With DFT-r2SCAN, we obtain for the Mössbauer hyperfine parameters of 197Au in cubic AuMgTiZn (F-43m) a Mössbauer quadrupole splitting of gold of 0.00 mm/s.
Calculations on Sc3HfPd4 (R-3m) with DFT-r2SCAN yield an electronic DOS at the Fermi energy of 0.63 per eV per atom.
With DFT-r2SCAN, we obtain for CsCl-type iron rhodium a computed band-gap energy of 0.00 eV.
Calculations on Ag7Au5 (Pmm2) with DFT-r2SCAN yield an unscreened plasma energy of the conduction electrons of 7.99 eV, a smallest eigenvalue of the unscreened plasma frequency tensor of 7.48 eV, a Q_LSP (−ε′/ε″) at 633 nm of 8.5, a percentage of solar radiation absorbed by an opaque slab of 14 %, a luminous transmittance of a 10 nm thick film of 64 % and a hyperbolic spectral bandwidth Δ(ħω) of 0.00 eV.
Calculations on orthorhombic Ba2O7Pu2 (Imma) with r2SCAN+U yield a number of 2p electrons per oxygen atom in filled states of 4.8 and a centre of gravity of the occupied O 2p states with respect to the top of the valence band of -2.46 eV.
With DFT-r2SCAN, we obtain for tetragonal F6K2LiRu (I4/mmm) a computed band-gap energy of 0.78 eV.
Calculations on MgAs2O4 (P42/mbc) with r2SCAN + spin-orbit coupling yield an energy separation of the spin-split valence bands of 0.00 meV, a valence-band spin-splitting constant of 0.00 eV Å, an energy separation of the spin-split conduction bands of 0.00 meV and a spin-splitting parameter α of the conduction band of 0.00 eV Å.
Calculations on monoclinic PtSe4 (P21/c) with r2SCAN+rVV10 yield a single-crystal elastic constant C11 of 47.6 GPa, a single-crystal elastic constant C12 of 17.1 GPa, a single-crystal elastic constant C13 of 9.5 GPa, a single-crystal elastic constant C22 of 114 GPa, a single-crystal elastic constant C23 of 37.9 GPa and a single-crystal elastic constant C33 of 93.1 GPa.
With DFT-r2SCAN, we obtain for rhombohedral O8RaRh4 (R-3m) a shortest Rh–O bond length of 2.00 Å and a shortest Ra–O bond length of 2.80 Å.
With r2SCAN+U shifted to the HSE06 gap, we obtain for monoclinic MgMn4Nb4O24Ta4 (P2) a refractive index at 589 nm for light polarized at 40° to a of 1.62, an index of refraction at 589 nm for light polarized 41° from the c-axis of 2.16 and a n_b(589 nm) of 2.16.
With DFT-HSE06, we obtain for orthorhombic BaO5Tm2Zn (Pnma) (remark: 4f levels left out) a computed band-gap energy of 4.73 eV.
Calculations on Ga2Al5 (C2/c) with DFT-r2SCAN yield a R at λ = 450 nm of 92 %, a R at λ = 550 nm of 92 %, a R at λ = 633 nm of 91 % and a R at λ = 650 nm of 91 %.
Calculations on F7FeMgNa2 weberite with r2SCAN+U shifted to the HSE06 gap yield a static refractive index n(0) of 1.42, an ion-clamped dielectric constant of 2.00, a real part of the complex refractive index at 589 nm of 1.43, a double refraction at long wavelengths of 0.011, a birefringence value (Δn) at λ = 589 nm of 0.011 and an Abbe value of 56.
Calculations on trigonal ordered ZrNi2In0.5Al0.5 (P-3m1) with DFT-r2SCAN yield a number of 5p electrons per indium atom in filled states of 2.6, an indium 5p band centre (filled states only, Fermi level at zero) of -2.98 eV, a number of 3p electrons per aluminum atom in filled states of 2.5 and an aluminum 3p band centre (filled states only, Fermi level at zero) of -2.91 eV.
Calculations on orthorhombic InNaO3Rb2 (Cmme) with DFT-r2SCAN yield an electronic band gap at the r2SCAN level without SOC of 2.35 eV.
Calculations on hexagonal GeNbRu (P-62m) with DFT-r2SCAN yield a Nb 4d projected DOS at the Fermi level (states/eV per Nb atom) of 1.14, a Ru 4d projected DOS at the Fermi level (states/eV per Ru atom) of 0.88, a Ge 4s projected DOS at the Fermi level (states/eV per Ge atom) of 0.015 and a Ge 4p projected DOS at the Fermi level (states/eV per Ge atom) of 0.14.